tetragonal GeSiO4 in No. 119 was studied in DFT (PBE), where its formation energy from the elements equals -1.94 eV per atom.